First-principles data

PET-MAD-S 1.6+D3(BJ) (machine-learned potential) gives Sn2GeSSe5 in P3m1 (remark: without LO-TO splitting) a top zone-centre optical mode of 327 1/cm. PET-OMat-S (machine-learned potential) predicts that TaCr2Mn in F-43m (remark: without LO-TO splitting) has a top zone-centre optical mode of 282 1/cm. DFT-PBEsol predicts that monoclinic Zr6Al2GaC3 in C2/m, No. 12 (-2% equibiaxial strain in (001)) (remark: without LO-TO splitting) has a top zone-centre optical mode of 619 1/cm. AM05 gives cubic MnRh in Pm-3m, No. 221 (+2.4% equibiaxial strain in (110)) (remark: without LO-TO splitting) a top zone-centre optical mode of 236 1/cm. rVV10 gives MgWSe4 in C2/c (remark: without LO-TO splitting) a top zone-centre optical mode of 285 1/cm. GFN1-xTB (tight binding) predicts that β-Cu2HgI4 (remark: without LO-TO splitting) has a top zone-centre optical mode of 181 1/cm. DFT-PBEsol gives cubic Fr2MoAgI6 in Fm-3m, No. 225 (remark: without LO-TO splitting) a top zone-centre optical mode of 174 1/cm. DFT-HSE06 gives Nb5Fe in P4/mmm (+0.8% biaxial strain in the (001) plane) (remark: without LO-TO splitting) a top zone-centre optical mode of 237 1/cm. DFT-r2SCAN gives Ag2InSn in Amm2 (remark: without LO-TO splitting) a top zone-centre optical mode of 146 1/cm. DFT-PBEsol predicts that orthorhombic Ba3SnS4 in Pmm2, No. 25 (under 6 GPa) (remark: without LO-TO splitting) has a top zone-centre optical mode of 283 1/cm. MACE-MPA-0 (machine-learned potential) gives Y2Au2Te in P-6m2 (remark: without LO-TO splitting) a top zone-centre optical mode of 161 1/cm. PBEsol+U predicts that AgZnPO4 in I-4 (+1.6% biaxial strain in the (001) plane, other dimensions held) (remark: without LO-TO splitting) has a top zone-centre optical mode of 978 1/cm. SevenNet-0 (machine-learned potential) predicts that rhombohedral TiNbC in R-3m, No. 166 (remark: without LO-TO splitting) has a top zone-centre optical mode of 583 1/cm. MACE-MPA-0 (machine-learned potential) gives tetragonal LaPtGe3 in I4mm, No. 107 (-1.5% [001] uniaxial strain) (remark: without LO-TO splitting) a top zone-centre optical mode of 223 1/cm. r2SCAN+rVV10 gives hexagonal SnS in P63mc, No. 186 (remark: without LO-TO splitting) a top zone-centre optical mode of 293 1/cm. DFT-HSE06 gives trigonal Y3AuAg2 in P-3m1, No. 164 (remark: without LO-TO splitting) a top zone-centre optical mode of 147 1/cm.